First-principles data

SrLa2RuO6 (R-3, #148), fluorine incorporated on the oxygen sublattice (F_{O}), 1 out of 24
functional: HSE06
calculated widest DOS gap near the Fermi level E_F: 1.663 eV
calculated energy gap between occupied and unoccupied states: 1.663 eV
net magnetic moment of the simulation cell (spin only): 7 μB
highest spin moment of any atom: 1.397 μB

LuAlB2O6 (R-3, #148), chlorine incorporated on the oxygen sublattice (Cl_{O}), 1 out of 24
functional: TASK
calculated widest DOS gap near the Fermi level E_F: 3.803 eV
calculated energy gap between occupied and unoccupied states: 2.843 eV

Sr6Ga5N (R-3c, #167), neutral gallium vacancy (V_{Ga}) (3-fold site), 24-atom cell, chemical potentials of the pure elements
functional: r²SCAN+D3(BJ)
defect formation enthalpy ΔH_f: 1.7 eV

Y4Sc3InN8 (R3m, #160), neutral copper interstitial (Cu_{i}), 48-atom cell, chemical potentials of the pure elements
functional: MACE-MPA-0 (machine-learned potential)
defect formation enthalpy ΔH_f: 3.7 eV